Computed values

| Compound | Symmetry | Theory | G_Hill [GPa] | VRH Young's modulus [GPa] | ν (Hill average) | Longitudinal wave speed cL in a polycrystal [km/s] | Transverse elastic wave velocity in the polycrystal [km/s] | Debye temperature from elastic constants [K] |
|---|---|---|---|---|---|---|---|---|
| Ti3MoSi3Ge | Pm, No. 6 | PET-MAD-S 1.6 (machine-learned potential) | 69.83 | 177.6 | 0.272 | 6.404 | 3.585 | 480.2 |
| In3O4 | Fd-3m | MACE-MPA-0 (machine-learned potential) | 33.28 | 90.71 | 0.363 | 4.876 | 2.262 | 308.3 |